DFT results

- NbZn2Ga [P4/mmm]: PBEsol bulk modulus B0 143 GPa
- InAl2NSb2 [#8]: PET-OMat-S (machine-learned potential) bulk modulus B0 36 GPa
- Ta6Cr2MoCo3 [#71]: SevenNet-l3i5 (machine-learned potential) bulk modulus B0 210 GPa
- HfPdCu4 [F-43m]: PBEsol bulk modulus B0 180 GPa
- Hg2CdSeTe2 [#8]: PET-OMat-S (machine-learned potential) bulk modulus B0 36 GPa
- Cu2CdGeSe3Te [#8]: PBEsol bulk modulus B0 62 GPa
- TaV2Mo5 [#139]: PET-OMat-S (machine-learned potential) bulk modulus B0 227 GPa
- chalcopyrite MgSiAs2 [#122]: PBEsol bulk modulus B0 63 GPa
- HfZrAsP [R3m]: PET-OMat-S (machine-learned potential) bulk modulus B0 130 GPa
- LiMg2NS [#123]: PET-OMat-S (machine-learned potential) bulk modulus B0 97 GPa
- Lu3CuAg2O6 [C2/m]: SevenNet-0 (machine-learned potential) bulk modulus B0 115 GPa
- GaAlNAs [Pmn21]: PBEsol bulk modulus B0 108 GPa
- Mg4Te3Se [P-43m]: r2SCAN bulk modulus B0 41 GPa
- Pb4SnSe2Te3 [#160]: GFN1-xTB (tight binding) bulk modulus B0 99 GPa
- Y2Co2RhGe [#12]: PBEsol bulk modulus B0 143 GPa
- NaCuHgSiSSe3 [#1]: PBEsol bulk modulus B0 45 GPa
- ZrIrRhNi [#47]: PBEsol bulk modulus B0 240 GPa
- Ta3W5 [#229]: PBEsol bulk modulus B0 279 GPa
- GeSbSe3 [R-3]: LDA bulk modulus B0 35 GPa
- Y3Co2Zn [P4/mmm]: MACE-MPA-0 (machine-learned potential) bulk modulus B0 78 GPa
- Pt2Ni2AgIrAl6 [#107]: PBEsol bulk modulus B0 182 GPa
- KAgSnF6 [#149]: BLYP bulk modulus B0 25 GPa
- Cu2Ga2STe3 [#5]: PET-MAD-S 1.6 (machine-learned potential) bulk modulus B0 57 GPa
- Mo2NiAl3 [#166]: PET-OMat-S (machine-learned potential) bulk modulus B0 158 GPa
- Hf8Fe3Ni [#89]: PET-OMat-S (machine-learned potential) bulk modulus B0 126 GPa
- Si5Sn [#119]: vdW-DF3-opt2 bulk modulus B0 78 GPa
- Zr2PtSi2 [#127]: PBEsol bulk modulus B0 178 GPa
- ZrGaSi2 [I4/mmm]: PBEsol bulk modulus B0 119 GPa
- Al2Ga2TiO8 [#12]: PBEsol bulk modulus B0 171 GPa
- Lu2Sc2S4Br3Cl [#42]: rVV10 bulk modulus B0 30 GPa
- Sr2Se3S3 [P1]: PBEsol bulk modulus B0 35 GPa
- Na2TiF6 [#189]: PET-MAD-S 1.6 (machine-learned potential) bulk modulus B0 71 GPa